{"formula": "BiSbSeTe2", "sg": "Cm", "xc": "revPBE", "remark": "doubtful: it includes the strain energy of another functional's geometry", "energy relative to the C2/m ordering with 56% unlike pairs [meV atom⁻¹]": 1.888}